HSE predicts that ZnBiAsSe (R3m) has a lowest optical phonon frequency at Γ (imaginary shown as negative) of 29.81 1/cm.